rigid-ion Morse (force field) run on cubic ZrSrO₃ finished: total energy with respect to the Imma structure = 16.94 meV/atom
GGA-PBEsol run on cubic perovskite AlLaO₃ finished: total energy with respect to the Imma structure = 5.43 meV/atom